Simulation summary

Within ωB97X-D3(BJ), gaseous GeMe3(NH2)⁺ (doublet, cation of: aminotrimethylgermane) is found to have a largest angle subtended at Ge by C and N of 102 °.